First-principles data

crystal, space group, method, remark, result
Ca2 H5 Ir1, "I4mm, No. 107", "r²SCAN with independent particles and r²SCAN's gap, where absorption reaches 1 per μm", -, threshold energy hν for an absorption coefficient of 1 per micron 1.05 eV
Au1 Sb1 Sn1, "P213, No. 198", r2SCAN, -, magnetic moment per atom 0.00 μB/atom
BaHgO2, P6322, "r²SCAN with independent particles and HSE06's gap, where absorption reaches 1 per μm", "by direct transitions alone, 0.41 eV above the indirect gap", threshold energy hν for an absorption coefficient of 1 per micron 4.21 eV
B1 Nb1 Ru3, "Pm-3m, No. 221", r2SCAN, -, computed band gap E_g 0.00 eV
KAlO2 (potassium aluminate), "Ima2, No. 46", HSE06, -, computed minimum direct band gap 5.63 eV
Cu1 I1 Te2, "P21/c, No. 14", "r²SCAN+rVV10, averaged at 300 K", -, avg. m_h* 1.48 mₑ
NaTlS, R-3m, r2SCAN, -, magnetic moment per atom 0.00 μB/atom
Ag1 Bi2 Zr6, "P-62m, No. 189", PBEsol, -, magnetic moment per atom 0.00 μB/atom